r2SCAN, averaged at 300 K gives LiMn2CuAs2 (space group Ibam) a mean hole effective mass m$_{h}$* of 1.10 m_0.
r2SCAN+D4, averaged at 300 K gives orthorhombic ZrPI (space group Pmmn) a mean hole effective mass m$_{h}$* of 0.19 m_0.
r2SCAN+rVV10, averaged at 300 K predicts that KMn4As3 (space group P4/mmm) has a mean hole effective mass m$_{h}$* of 0.82 m_0.
r2SCAN+D4, averaged at 300 K predicts that tetragonal AgHF$_{2}$ (space group P4/mmm) has a mean hole effective mass m$_{h}$* of 2.69 m_0.